First-principles data

formula  space group  method  result
EuV(PO₄)₂  C2/m  r²SCAN+U  maximum ρλ over the transport axes 187 ×10⁻¹⁶ Ω m²; charge-current spin polarization P_j 100 %
Ta₆W₅Mn  Immm  DFT-r2SCAN  maximum ρλ over the transport axes 14.7 ×10⁻¹⁶ Ω m²
Eu₂Sc₂Ge₂O  I4/mmm  DFT-r2SCAN  maximum ρλ over the transport axes 138 ×10⁻¹⁶ Ω m²; charge-current spin polarization P_j -17 %
Fe₄CoRh  C2/m  DFT-r2SCAN  maximum ρλ over the transport axes 12.4 ×10⁻¹⁶ Ω m²; charge-current spin polarization P_j 57 %
ScS  P6₃/mmc  DFT-r2SCAN  maximum ρλ over the transport axes 19.1 ×10⁻¹⁶ Ω m²
Y₂Pt₂Ga  C2/c  DFT-r2SCAN  maximum ρλ over the transport axes 26.8 ×10⁻¹⁶ Ω m²
VCoPt₂  P4/mmm  DFT-r2SCAN  maximum ρλ over the transport axes 11.4 ×10⁻¹⁶ Ω m²; charge-current spin polarization P_j 46 %
Pt₂AuIn  Pmmm  DFT-r2SCAN  maximum ρλ over the transport axes 20.0 ×10⁻¹⁶ Ω m²
Mn₃SeI₇  P3m1  r²SCAN+U+rVV10  maximum ρλ over the transport axes 65.8 ×10⁻¹⁶ Ω m²; charge-current spin polarization P_j 100 %
Ni₅Si₃  Cmmm  DFT-r2SCAN  maximum ρλ over the transport axes 14.4 ×10⁻¹⁶ Ω m²
LaYAsSe  R3m  r²SCAN+rVV10  maximum ρλ over the transport axes 20.3 ×10⁻¹⁶ Ω m²
Ti₃Mn₂Al  P4/mmm  DFT-r2SCAN  maximum ρλ over the transport axes 54.5 ×10⁻¹⁶ Ω m²
Ta₂Ni₃Pd₄  C2/m  DFT-r2SCAN  maximum ρλ over the transport axes 23.3 ×10⁻¹⁶ Ω m²
ordered TiTa₀.₅Nb₀.₅  Cmcm  DFT-r2SCAN  maximum ρλ over the transport axes 7.57 ×10⁻¹⁶ Ω m²; charge-current spin polarization P_j 15 %
BaIn₃Ge₂  C2/m  DFT-r2SCAN  maximum ρλ over the transport axes 46.8 ×10⁻¹⁶ Ω m²
V4WS8  P63/mmc  DFT-r2SCAN  maximum ρλ over the transport axes 429 ×10⁻¹⁶ Ω m²; charge-current spin polarization P_j -51 %
Ca₇Pt₂Au₂  Imm2  DFT-r2SCAN  maximum ρλ over the transport axes 27.3 ×10⁻¹⁶ Ω m²
YSc₂ZrSb₂  I4mm  DFT-r2SCAN  maximum ρλ over the transport axes 47.0 ×10⁻¹⁶ Ω m²; charge-current spin polarization P_j 16 %
HfZrTiIr  Imm2  DFT-r2SCAN  maximum ρλ over the transport axes 28.0 ×10⁻¹⁶ Ω m²
CaWB₃  P2₁/m  DFT-r2SCAN  maximum ρλ over the transport axes 31.7 ×10⁻¹⁶ Ω m²
SrIrPdGa₂  P4/nmm  DFT-r2SCAN  maximum ρλ over the transport axes 22.4 ×10⁻¹⁶ Ω m²
Sr₂IrZn₃Ge₄  P4̄m2  DFT-r2SCAN  maximum ρλ over the transport axes 28.4 ×10⁻¹⁶ Ω m²
MgPt3B  R-3m  DFT-r2SCAN  maximum ρλ over the transport axes 30.2 ×10⁻¹⁶ Ω m²
La3HfP4  Cmmm  DFT-r2SCAN  maximum ρλ over the transport axes 27.5 ×10⁻¹⁶ Ω m²
Sc5Se6  C2/m  DFT-r2SCAN  maximum ρλ over the transport axes 20.9 ×10⁻¹⁶ Ω m²
Ca₄RhAu  P4/mmm  DFT-r2SCAN  maximum ρλ over the transport axes 38.1 ×10⁻¹⁶ Ω m²
Ba₄Mg₃Ga₂  C2/m  DFT-r2SCAN  maximum ρλ over the transport axes 58.2 ×10⁻¹⁶ Ω m²; charge-current spin polarization P_j 1 %
YMg₁₁Au  C2/m  DFT-r2SCAN  maximum ρλ over the transport axes 21.0 ×10⁻¹⁶ Ω m²
La₂ZnGa₃Al₄  P4̄m2  DFT-r2SCAN  maximum ρλ over the transport axes 22.6 ×10⁻¹⁶ Ω m²
Y₂MnPt₄Ga₃  P4̄m2  DFT-r2SCAN  maximum ρλ over the transport axes 35.3 ×10⁻¹⁶ Ω m²
La₂MgAu₃Ga₄  P4̄m2  DFT-r2SCAN  maximum ρλ over the transport axes 20.3 ×10⁻¹⁶ Ω m²
Li₂Mg₂PdCuSn₂  P4̄m2  DFT-r2SCAN  maximum ρλ over the transport axes 23.8 ×10⁻¹⁶ Ω m²